Simulation summary

orthorhombic ZrTiPt2Si2 (Pmn2_1), Sn(Si) center (next to 4 Pt, 3 Ti and 2 Zr), 1 in 8 by SCAN → calculated electronic gap between occupied and empty levels 0.000 eV
trigonal TiSnS3Se (P3m1), N(S) center (site 1 of 3), under +1.6% of biaxial strain in the (0001) plane, 1 in 12 by optB88-vdW → calculated electronic gap between occupied and empty levels 0.000 eV
rhombohedral Li2TaNbS6 (R3), neutral Nb(Li) center (site 2 of 2), 30-atom cell by optB86b-vdW → calculated electronic gap between occupied and empty levels 0.000 eV
trigonal ZrSn3Se8 (P-3m1), I(Se) center (next to 3 Sn), 1 in 24 by r²SCAN+rVV10 → calculated electronic gap between occupied and empty levels 0.000 eV
CdI2-type hafnium(IV) selenide, P(Se) center, 25% P by PBE+D3(BJ) → calculated electronic gap between occupied and empty levels 0.000 eV
orthorhombic ordered W0.5Mo0.5Se2 (Pmmn), neutral Mo(i) center, 24-atom cell by rev-vdW-DF2 → calculated electronic gap between occupied and empty levels 0.000 eV
wurtzite Si0.5Ge0.5 (P6_3mc), S(Ge) center, 1 in 18 by GGA-PBE → calculated electronic gap between occupied and empty levels 0.000 eV
monoclinic Ge9Si5 (Cm), In(Si) center (site 2 of 5), 1 in 15 by r²SCAN → calculated electronic gap between occupied and empty levels 0.000 eV
tetragonal ordered Cd0.5Hg0.5Se (P-4m2), neutral F(i) center, 32-atom cell by GGA-PBEsol → calculated electronic gap between occupied and empty levels 0.000 eV
trigonal InAs (indium monoarsenide) (P3m1), neutral In(i) center, 36-atom cell by PBEsol+D3 → calculated electronic gap between occupied and empty levels 0.000 eV
trigonal Pb2Sc2Se5 (P-3m1), Cl(Se) center (next to 3 Sc), 1 in 20 by LDA → calculated electronic gap between occupied and empty levels 0.000 eV
FeSi-type cobalt monosilicide, Au(Co) center, 1 in 16 by GGA-PBEsol → calculated electronic gap between occupied and empty levels 0.000 eV
In2GaAlAs4 (P-42m), neutral Al-on-In antisite, 32-atom cell by GGA-PBE → calculated electronic gap between occupied and empty levels 0.096 eV
wurtzite HgS (P63mc) by r²SCAN+rVV10 → calculated electronic gap between occupied and empty levels 0.000 eV
monoclinic InGaAlSb3 (Cm), neutral V(Sb) center (next to 1 Al, 1 Ga and 2 In), 36-atom cell by LDA → calculated electronic gap between occupied and empty levels 0.000 eV
monoclinic ordered In0.2Ga0.8As (Cm) by GGA-PBE → calculated electronic gap between occupied and empty levels 0.000 eV
monoclinic SnGe4STe4 (Cm), neutral V(Te) center (site 4 of 4), 30-atom cell by GGA-PBEsol → calculated electronic gap between occupied and empty levels 0.000 eV
triclinic ordered Sb2Se1.5Te1.5 (P-1), neutral Se(Te) center (6-fold site), 30-atom cell by PBEsol+D3(BJ) (remark: doubtful: the k-points may have missed a band edge, or a crossing of bands) → calculated electronic gap between occupied and empty levels 0.194 eV
HfZrSnSe6 (P3m1), Sb substituting for Se (site 1 of 6), 1 in 24 by HSE (remark: doubtful: the step to a band edge, which was taken from another method's bands, may not hold here) → calculated electronic gap between occupied and empty levels 0.000 eV
zinc-blende ZnS (F-43m), Cu(Zn) center, 25% Cu by GGA-PBE → calculated electronic gap between occupied and empty levels 0.000 eV
trigonal In3GaAl2Sb6 (P3m1), neutral In(Sb) center (next to 4 Al), 36-atom cell by rev-vdW-DF2 → calculated electronic gap between occupied and empty levels 0.000 eV
orthorhombic W3MoS4Se4 (Pmm2), neutral W(S) center (next to 1 Mo and 2 W), 24-atom cell by HSE → calculated electronic gap between occupied and empty levels 0.706 eV, total spin moment ms of the cell 2 μ_B, maximum spin magnetic moment on a single atom 1.811 μ_B
rhombohedral ordered In0.75Ga0.25As (R3m), Sb(As) center (site 4 of 4), 1 in 16 by LDA → calculated electronic gap between occupied and empty levels 0.000 eV
tetragonal ordered InAs0.75P0.25 (P-42m), Sn(P) center, under +1.6% of biaxial strain in the (001) plane, 1 in 4 by r²SCAN → calculated electronic gap between occupied and empty levels 0.000 eV
trigonal ordered In0.375Ga0.625N (P3m1) by WC → calculated electronic gap between occupied and empty levels 0.172 eV
rhombohedral HgZnSSe (R3m), neutral V(Zn) center (next to 4 S), 48-atom cell by GGA-PBEsol → calculated electronic gap between occupied and empty levels 0.000 eV
C (carbon), nanosheet by PBE+D3(BJ) → calculated electronic gap between occupied and empty levels 0.000 eV
tetragonal AgO4I (I-42m), Se(I) center, 1 in 4 by PBE0 → calculated electronic gap between occupied and empty levels 0.000 eV
TiPtSi (Pnma), neutral Pt-on-Ti antisite, 24-atom cell by r²SCAN → calculated electronic gap between occupied and empty levels 0.000 eV
trigonal Cd3SSeTe (P3m1), neutral Te(S) center, 24-atom cell by GGA-PBEsol → calculated electronic gap between occupied and empty levels 0.016 eV
zinc-blende gallium(III) antimonide (F-43m), Sn(Ga) center, 6.25% Sn by LDA → calculated electronic gap between occupied and empty levels 0.000 eV
trigonal ordered Cd0.5Hg0.5Te (P3m1), neutral Hg(Cd) center, 36-atom cell by GGA-PBE → calculated electronic gap between occupied and empty levels 0.000 eV